Computed values

Q: What does DFT (PBE) give for lanthanum zinc titanium oxide (La2ZnTi3O10) (space group I-4m2) (under biaxial strain of +1.6% in the (110) plane, other dimensions fixed)?
A: The average nearest-neighbor distance is 2.005 angstrom, the minimum first-shell distance around O is 1.813 angstrom and the longest O–neighbour distance in the first coordination sphere is 1.994 angstrom.

Q: What does PBE0@PBE give for tin silicide (SnSi11) (space group Cm)?
A: The calculated smallest valence-to-conduction band gap at the same k-point is 1.609 eV.

Q: What does r2SCAN meta-GGA give for lead titanium ruthenium oxide (Pb2TiRuO6) (space group Pmm2) (under biaxial strain of +1.6% in the (001) plane, other dimensions fixed)?
A: The largest single-site spin moment (m_max) is 1.091 Bohr magnetons.

Task: estimate the rigid-ion Morse (force field) result for SnGeO4 (space group Cmmm) ((001) in-plane biaxial strain of +0.5%).
Answer: frequency of the lowest Γ-point optical mode (negative values denote imaginary frequencies) 167.5 cm⁻¹

Q: What does EAM (force field) give for CoAg2 (space group Fm-3m) (remark: without LO-TO splitting)?
A: The highest Γ-point phonon frequency is 216 cm⁻¹.

Q: What does HSE06@PBE give for orthorhombic strontium dihydride ((001) in-plane biaxial strain of -3.6%)?
A: The calculated E_gap is 4.13 eV.

Q: What does DFT (PBE) give for InGa3Al2P2As4 (space group P1) (P1-type order, 36% pairs of dissimilar atoms) (remark: doubtful: it includes the strain energy of another functional's geometry)?
A: The formation energy per atom is -0.40 eV/atom.

Task: estimate the DFT (PBE) result for lanthanum yttrium nitride (LaYN2) (space group R-3m).
Answer: volume 16.6 Å^3/atom

Q: What does DFT (PBE) give for PtNiGe2 (space group Pmc21) (+2.4% biaxial strain in the (001) plane) (remark: doubtful)?
A: The E_strain is 9.070 meV atom⁻¹.

Q: What does r2SCAN meta-GGA give for B4N3P (space group P-6m2) (remark: doubtful: the gap is so narrow that the bands may be crossed or inverted)?
A: The calculated E_gap is 0.14 eV.

Task: estimate the DFT (PBE) result for intermetallic MnTl3Al2 (space group P321).
Answer: unit cell dimension a 5.630 angstrom and lattice parameter c 10.10 angstrom

Task: estimate the PET-MAD-S 1.6 (machine-learned potential) result for CdSiP2 (cadmium silicon diphosphide) (space group I-42d).
Answer: volume 21.2 Å^3/atom

Task: estimate the r2SCAN meta-GGA result for tantalum niobium vanadium oxide (TaNb2VO10) (space group Amm2).
Answer: frequency of the lowest Γ-point optical mode (negative values denote imaginary frequencies) -119.9 cm⁻¹

Q: What does DFT (PBEsol) give for yttrium gallium indium nitride (Y2GaInN4) (space group R3m) (with the lattice vectors of Y2ScInN4)?
A: The electron effective mass m* is 0.31 m0.

Task: estimate the BLYP+D3(BJ) result for copper indium gallium oxide (Cu2InGaO4) (space group P-6m2) (remark: doubtful).
Answer: hole effective mass (harmonic mean over directions) 3.606 m0

Task: estimate the DFT (PBE) result for MgNb3 (space group Fm-3m).
Answer: N(E) within ~0.2 eV of EF 1.114 states/eV per atom

Q: What does r2SCAN+rVV10 give for In2Ga3NAs4 (space group R3m)?
A: The N(E) within ~0.2 eV of EF is 0.075 states/eV per atom.

Q: What does DFT (PBE) give for C14 W2Ni3Si (uniaxially strained by -1.5% along [0001])?
A: The N(E) within ~0.4 eV of EF is 0.953 states/eV per atom, the E_strain is 3.783 meV atom⁻¹ and the uniaxial tensile stress (negative in compression) is -6.284 GPa.

Task: estimate the RPBE result for MnRhNiSi (space group F-43m) (remark: without LO-TO splitting).
Answer: highest Γ-point phonon frequency 258 cm⁻¹

Q: What does HSEsol give for Ba2ZrHfO6 (space group P4/mmm) (on the lattice of Pb2ZrHfO6)?
A: The calculated E_gap is 4.78 eV.

Task: estimate the DFT (PBE) result for titanium vanadium silicide (TiVSi4) (space group F222).
Answer: N(E) within ~0.2 eV of EF 0.323 states/eV per atom

Task: estimate the r2SCAN+D4 result for In3Sb2As (space group C2221) (remark: doubtful: it includes the strain energy of another functional's geometry).
Answer: formation energy per atom -0.25 eV/atom

Task: estimate the r2SCAN meta-GGA result for FeIrPtNi (space group P2/m) (remark: not the ground state).
Answer: net magnetic moment μ 1.21 μ_B/atom

Q: What does DFT (PBEsol) give for a sheet of NbReS4 (+2.4% biaxial strain in its plane)?
A: The average nearest-neighbor distance is 2.404 angstrom, the vertical distance between the top and bottom atoms is 3.137 angstrom, the minimum first-shell distance around Re is 2.391 angstrom and the longest Re–neighbour distance in the first coordination sphere is 2.402 angstrom.

Task: estimate the DFT-LDA result for a two-dimensional (2D) nanosheet of BiBr3 (bismuth(III) bromide).
Answer: calculated smallest valence-to-conduction band gap at the same k-point 2.978 eV

Q: What does PET-OMat-S (machine-learned potential) give for platinum palladium silicide (Pt3Pd5Si8) (space group Cm) (remark: without LO-TO splitting)?
A: The highest Γ-point phonon frequency is 385 cm⁻¹.

Q: What does DFT-LDA give for SnSi3C2Ge2 (space group Cm) (remark: doubtful: it includes the strain energy of another functional's geometry)?
A: The formation energy per atom is 0.34 eV/atom.

Task: estimate the PET-OMat-S (machine-learned potential) result for LiAsCr4O8 (space group I-4m2) (under biaxial strain of +1% in the (001) plane, other dimensions fixed) (remark: doubtful).
Answer: E_strain 2.127 meV atom⁻¹ and mean in-plane stress (negative in compression) 2.971 GPa

Task: estimate the r2SCAN meta-GGA result for KNbO3 (space group Pm-3m) (+2.4% uniaxial strain along [111]).
Answer: calculated E_gap 1.86 eV

Q: What does PET-MAD-S 1.6 (machine-learned potential) give for PbGeSi4N8 (space group R3m) (remark: without LO-TO splitting)?
A: The highest Γ-point phonon frequency is 894 cm⁻¹.

Task: estimate the DFT-LDA result for 2H-tungsten(IV) selenide ((0001) in-plane biaxial strain of -0.75%).
Answer: electron effective mass m* 0.43 m0

Task: estimate the DFT (PBEsol) result for SnSi2 (space group C2/m) (-1% uniaxial strain along [001]).
Answer: N(E) within ~0.4 eV of EF 0.150 states/eV per atom, E_strain 0.770 meV atom⁻¹ and uniaxial tensile stress (negative in compression) -0.945 GPa